Calculated properties

Formula & Space group & Case & Method & Remark & Result \\
\hline
PtSi & Pnma & O atoms randomly occupying interstitial sites, N$_{defects}$/N$_{sites}$ = 12.0/100, static ions, directional average & r²SCAN + Kubo-Greenwood on PBEsol geometries & not checked against measurements; the perfect host distorts too; part may come from the host's own distortion; the lattice partly rebuilt itself on relaxing; a cell changed shape, which a film might not allow; not fully relaxed & residual resistivity ρ$_{0}$ 284 micro-ohm cm; concentration-normalised residual resistivity of the defects 24 μΩ cm per % of sites \\
HfRhSn & P$\bar{6}$2c & relaxed using the r2SCAN functional & r²SCAN & - & average Fermi velocity 2.78 ×10⁵ m/s \\